Computed values

A neutral missing oxygen atom (VO) (site 2 of 5) in triclinic iron pyroborate (space group P-1) (36-atom supercell) was studied in r2SCAN, where its density of states within about 0.4 eV of the Fermi energy equals 0.125 states/eV per atom, its spin polarization near EF equals -99.39 %, its M_tot per cell equals 32 μ_B and its maximum atom-resolved spin moment equals 3.745 μ_B.
Within r2SCAN, the (10-10) surface plane of hexagonal Ca3IrIn3Ge2 (space group P-62m) (19.0 Å thick) is found to have a surface energy σ of 0.95 J/m².